DFT results

| compound | functional | remark | E_seg relative to the most stable bulk Cu site (negative = bound) [eV] |
|---|---|---|---|
| Cl diffusion along the Σ13 (320)[001] symmetric tilt grain boundary in fcc Cu | RPBE | the same calculation in r2SCAN missed its lab check | -1.11 |